DFT-LDA predicts that In4Sb3As in Pm-3m (remark: doubtful: the cell and its end members may not have kept one structure) has an energy of mixing from InAs and InSb in the Fm-3m structure of 30.91 meV/atom.